{"compound": "B33 HfPt", "space_group": "Cmcm", "method": "r2SCANh", "cell parameter a [Å]": 3.346, "unit-cell parameter b [Å]": 10.349, "lattice constant c [Å]": 4.288}
{"compound": "β-MnS", "method": "B3LYP", "computed minimum direct band gap [eV]": 3.75}